When the (110) surface of BaZnO2 (space group Pna21) (9.6 Å film) is calculated with HSE12, the ionisation energy is 3.74 eV.